Simulation summary

4H-CSi, As_Si-O_i, 4H polytype, charge 0, spin 1/2, on the quasi-cubic site of Si, about C1 symmetry, nucleus: Si with 4 C at 1.88 to 1.89 Å, 2.73 Å from the atom with the most spin / PBEsol on HSE06 geometries (remark: this charge is never the stable one; probably depends on the cell's size; rough, as it's sensitive to the k-mesh; the isotropic part lacks core polarization) / isotropic hyperfine constant a(²⁹Si) -31.0 MHz / ²⁹Si anisotropic HFCC A_aniso (A∥ = A_iso + 2A_aniso) -1.60 MHz
Si2N2O (Cmc21), Sb on Si's site, charge 0, spin 1/2, about C1 symmetry, nucleus: Si with 1 O at 1.64 Å and 3 N at 1.71 to 1.73 Å, 3.09 Å from the atom with the most spin / PBEsol on HSE06 geometries (remark: the isotropic part lacks core polarization) / isotropic hyperfine constant a(²⁹Si) 8.58 MHz / ²⁹Si anisotropic HFCC A_aniso (A∥ = A_iso + 2A_aniso) -0.98 MHz
β-N4Si3 (No. 176), C_Si-O_N, charge -2, spin 1/2, on the N site with 3 Si at a mean 1.74 Å, about C1 symmetry, nucleus: Si with 4 N at 1.72 to 1.74 Å, 2.51 Å from the atom with the most spin / DD-PBE0 on HSE06 geometries (remark: the isotropic part lacks core polarization) / isotropic hyperfine constant a(²⁹Si) -10.4 MHz / ²⁹Si anisotropic HFCC A_aniso (A∥ = A_iso + 2A_aniso) -0.95 MHz
Si, Tc_i, charge 0, spin 1/2, about D2d symmetry, nucleus: Si with 4 Si at 2.35 to 2.36 Å, 4.52 Å from the atom with the most spin, mean of 8 alike / HSE06 (remark: sensitive to the k-mesh; the isotropic part lacks core polarization) / isotropic hyperfine constant a(²⁹Si) -17.8 MHz / ²⁹Si anisotropic HFCC A_aniso (A∥ = A_iso + 2A_aniso) -0.79 MHz
α-quartz O2Si, Os_Si, charge +1, spin 1/2, about C2 symmetry, nucleus: Si with 4 O at 1.59 to 1.67 Å, 3.15 Å from the atom with the most spin, mean of 2 alike / HSE06 (remark: the isotropic part lacks core polarization) / isotropic hyperfine constant a(²⁹Si) -12.2 MHz / ²⁹Si anisotropic HFCC A_aniso (A∥ = A_iso + 2A_aniso) -1.54 MHz
zinc-blende SiGe (F-43m), interstitial B, an ordered alloy, charge 0, spin 1/2, about Cs symmetry, nucleus: Si with 1 B at 1.96 Å and 3 Ge at 2.38 to 2.47 Å, 2.92 Å from the atom with the most spin / r2SCAN on HSE06 geometries (remark: this charge is never the stable one; the isotropic part lacks core polarization) / isotropic hyperfine constant a(²⁹Si) -61.5 MHz / ²⁹Si anisotropic HFCC A_aniso (A∥ = A_iso + 2A_aniso) -0.79 MHz